Relaxed structures from a DFT study of Al(CH3)Cl2 adsorbed on Al/Ru-terminated RuAl(110)

They can include metastable forms and reference structures, such as a clean host or a free molecule. Learned potentials proposed many of the starting structures, and made any amorphous part.

A slab (Al33CCl2H3Ru32), relaxed in rev-vdW-DF2 with the first 32 atoms held:
71
Lattice="10.3674 0 0 -3.4558 9.7744 0 0 0 25" pbc="T T F"
Ru 0.864 1.222 6
Al 3.456 1.222 6
Ru 6.048 1.222 6
Al 8.639 1.222 6
Al 0 3.665 6
Ru 2.592 3.665 6
Al 5.184 3.665 6
Ru 7.776 3.665 6
Ru -0.864 6.109 6
Al 1.728 6.109 6
Ru 4.32 6.109 6
Al 6.912 6.109 6
Al -1.728 8.553 6
Ru 0.864 8.553 6
Al 3.456 8.553 6
Ru 6.048 8.553 6
Al 0 0 8.116
Ru 2.592 0 8.116
Al 5.184 0 8.116
Ru 7.776 0 8.116
Ru -0.864 2.444 8.116
Al 1.728 2.444 8.116
Ru 4.32 2.444 8.116
Al 6.912 2.444 8.116
Al -1.728 4.887 8.116
Ru 0.864 4.887 8.116
Al 3.456 4.887 8.116
Ru 6.048 4.887 8.116
Ru -2.592 7.331 8.116
Al 0 7.331 8.116
Ru 2.592 7.331 8.116
Al 5.184 7.331 8.116
Ru 0.871 1.218 10.205
Al 3.457 1.221 10.214
Ru 6.042 1.224 10.208
Al 8.639 1.222 10.215
Al 0.001 3.665 10.196
Ru 2.598 3.66 10.205
Al 5.193 3.684 10.228
Ru 7.77 3.672 10.209
Ru -0.872 6.112 10.208
Al 1.728 6.109 10.215
Ru 4.323 6.096 10.207
Al -1.742 8.538 10.228
Ru 0.86 8.557 10.208
Al 3.457 8.552 10.202
Ru 6.061 8.554 10.207
Al 6.906 6.113 10.3
Al 5.18 7.333 12.243
Al 5.17 0.01 12.35
Al 10.34 0.03 12.323
Al 1.759 2.421 12.336
Ru 4.334 2.447 12.284
Al 6.951 2.43 12.316
Ru -0.835 2.473 12.29
Ru 0.846 4.851 12.29
Al 3.418 4.903 12.323
Al 8.605 4.912 12.296
Al 0.026 7.298 12.316
Ru 2.585 7.356 12.296
Ru -0.863 9.76 12.284
Ru 4.294 9.773 12.296
Ru 5.986 4.848 12.463
Ru -2.575 7.402 12.462
Al 6.364 6.498 14.567
Cl 6.29 4.293 14.947
Cl -1.948 7.302 14.947
H 4.042 7.051 15.527
H 5.072 8.507 15.521
C 5.063 7.422 15.709
H 5.302 7.258 16.772

A slab (Al33CCl2H3Ru32), relaxed in rev-vdW-DF2 with the first 32 atoms held:
71
Lattice="10.3674 0 0 -3.4558 9.7744 0 0 0 25" pbc="T T F"
Ru 0.864 1.222 6
Al 3.456 1.222 6
Ru 6.048 1.222 6
Al 8.639 1.222 6
Al 0 3.665 6
Ru 2.592 3.665 6
Al 5.184 3.665 6
Ru 7.776 3.665 6
Ru -0.864 6.109 6
Al 1.728 6.109 6
Ru 4.32 6.109 6
Al 6.912 6.109 6
Al -1.728 8.553 6
Ru 0.864 8.553 6
Al 3.456 8.553 6
Ru 6.048 8.553 6
Al 0 0 8.116
Ru 2.592 0 8.116
Al 5.184 0 8.116
Ru 7.776 0 8.116
Ru -0.864 2.444 8.116
Al 1.728 2.444 8.116
Ru 4.32 2.444 8.116
Al 6.912 2.444 8.116
Al -1.728 4.887 8.116
Ru 0.864 4.887 8.116
Al 3.456 4.887 8.116
Ru 6.048 4.887 8.116
Ru -2.592 7.331 8.116
Al 0 7.331 8.116
Ru 2.592 7.331 8.116
Al 5.184 7.331 8.116
Ru 0.869 1.221 10.209
Al 3.458 1.229 10.216
Ru 6.046 1.218 10.206
Al 8.649 1.232 10.232
Al -0.004 3.66 10.199
Ru 2.588 3.667 10.208
Al 5.188 3.675 10.219
Ru 7.756 3.664 10.199
Ru -0.859 6.123 10.2
Al 1.731 6.108 10.229
Ru 4.33 6.106 10.213
Al -1.745 8.535 10.22
Al 3.451 8.548 10.198
Ru 0.857 8.56 10.21
Ru 6.044 8.552 10.213
Al 6.915 6.116 10.292
Al 8.626 4.894 12.193
Al 5.154 0.023 12.346
Al 10.32 0.032 12.315
Al 1.785 2.403 12.338
Al 6.967 2.406 12.312
Ru -0.797 2.472 12.325
Ru 4.344 2.459 12.286
Ru 0.868 4.82 12.304
Al 3.413 4.922 12.322
Al 0.046 7.289 12.322
Al 5.23 7.301 12.316
Ru 2.615 7.374 12.3
Ru -0.871 9.745 12.275
Ru 4.287 9.737 12.293
Ru 6.006 4.806 12.445
Ru -2.532 7.383 12.462
Al 7.454 5.775 14.409
H -2.296 8.447 14.456
Cl -1.193 4.367 14.889
Cl 5.64 4.676 15.022
C -2.587 7.596 15.123
H 6.882 7.935 15.659
H -1.733 7.494 15.812

A slab (Al33CCl2H3Ru32), relaxed in rev-vdW-DF2 with the first 32 atoms held:
71
Lattice="10.3674 0 0 -3.4558 9.7744 0 0 0 25" pbc="T T F"
Ru 0.864 1.222 6
Al 3.456 1.222 6
Ru 6.048 1.222 6
Al 8.639 1.222 6
Al 0 3.665 6
Ru 2.592 3.665 6
Al 5.184 3.665 6
Ru 7.776 3.665 6
Ru -0.864 6.109 6
Al 1.728 6.109 6
Ru 4.32 6.109 6
Al 6.912 6.109 6
Al -1.728 8.553 6
Ru 0.864 8.553 6
Al 3.456 8.553 6
Ru 6.048 8.553 6
Al 0 0 8.116
Ru 2.592 0 8.116
Al 5.184 0 8.116
Ru 7.776 0 8.116
Ru -0.864 2.444 8.116
Al 1.728 2.444 8.116
Ru 4.32 2.444 8.116
Al 6.912 2.444 8.116
Al -1.728 4.887 8.116
Ru 0.864 4.887 8.116
Al 3.456 4.887 8.116
Ru 6.048 4.887 8.116
Ru -2.592 7.331 8.116
Al 0 7.331 8.116
Ru 2.592 7.331 8.116
Al 5.184 7.331 8.116
Ru 0.859 1.223 10.208
Al 3.459 1.23 10.219
Ru 6.028 1.22 10.199
Al 8.635 1.216 10.199
Al 0.003 3.666 10.229
Ru 2.602 3.662 10.213
Ru 7.781 3.679 10.2
Ru -0.872 6.117 10.21
Al 1.723 6.104 10.198
Ru 4.317 6.108 10.214
Al 6.894 6.091 10.22
Ru 0.864 8.549 10.206
Al -1.725 8.561 10.215
Al 3.466 8.563 10.232
Ru 6.054 8.551 10.21
Al 5.187 3.672 10.291
Al 6.898 2.45 12.192
Ru 2.618 0.016 12.287
Ru 7.844 0.028 12.327
Ru 9.508 2.376 12.303
Al 1.685 2.479 12.322
Al -1.682 4.844 12.322
Ru 0.887 4.93 12.3
Al 3.503 4.856 12.317
Ru 2.561 7.293 12.292
Ru 7.77 7.302 12.274
Al -0.028 7.354 12.346
Al 5.138 7.362 12.316
Al -3.397 9.734 12.338
Al 1.785 9.736 12.312
Ru 4.277 2.361 12.443
Ru 6.107 4.938 12.464
Al 5.727 3.326 14.409
H 6.353 5.997 14.459
Cl 7.446 1.911 14.882
Cl 3.912 2.232 15.024
C 6.07 5.143 15.126
H 5.179 5.479 15.675
H 6.931 5.032 15.803

A slab (Al33CCl2H3Ru32), relaxed in rev-vdW-DF2 with the first 32 atoms held:
71
Lattice="10.3674 0 0 -3.4558 9.7744 0 0 0 25" pbc="T T F"
Ru 0.864 1.222 6
Al 3.456 1.222 6
Ru 6.048 1.222 6
Al 8.639 1.222 6
Al 0 3.665 6
Ru 2.592 3.665 6
Al 5.184 3.665 6
Ru 7.776 3.665 6
Ru -0.864 6.109 6
Al 1.728 6.109 6
Ru 4.32 6.109 6
Al 6.912 6.109 6
Al -1.728 8.553 6
Ru 0.864 8.553 6
Al 3.456 8.553 6
Ru 6.048 8.553 6
Al 0 0 8.116
Ru 2.592 0 8.116
Al 5.184 0 8.116
Ru 7.776 0 8.116
Ru -0.864 2.444 8.116
Al 1.728 2.444 8.116
Ru 4.32 2.444 8.116
Al 6.912 2.444 8.116
Al -1.728 4.887 8.116
Ru 0.864 4.887 8.116
Al 3.456 4.887 8.116
Ru 6.048 4.887 8.116
Ru -2.592 7.331 8.116
Al 0 7.331 8.116
Ru 2.592 7.331 8.116
Al 5.184 7.331 8.116
Ru 0.844 1.221 10.2
Al 3.451 1.217 10.199
Ru 6.043 1.224 10.208
Al 8.643 1.231 10.219
Ru 2.596 3.679 10.201
Al 5.186 3.666 10.229
Ru 7.785 3.662 10.213
Ru -0.868 6.108 10.213
Al 1.71 6.091 10.22
Ru 4.312 6.117 10.21
Al 6.906 6.105 10.198
Ru 6.047 8.549 10.206
Al -1.719 8.563 10.232
Ru 0.87 8.552 10.209
Al 3.459 8.561 10.215
Al 0.003 3.672 10.292
Al 1.714 2.45 12.196
Ru 2.658 0.027 12.324
Ru 7.799 0.017 12.287
Ru 4.323 2.378 12.304
Al 6.868 2.479 12.322
Al 3.5 4.846 12.323
Al -1.683 4.857 12.316
Ru 6.07 4.93 12.3
Ru 2.585 7.304 12.274
Ru 7.743 7.294 12.292
Al -0.047 7.363 12.314
Al 5.154 7.354 12.345
Al -3.401 9.737 12.312
Al 1.784 9.735 12.338
Ru 9.461 2.363 12.443
Ru 0.921 4.94 12.463
Al 0.538 3.336 14.411
H 1.149 6.013 14.456
Cl 2.259 1.938 14.902
Cl 9.091 2.236 15.021
C 0.857 5.161 15.12
H -0.046 5.496 15.653
H 1.706 5.058 15.813
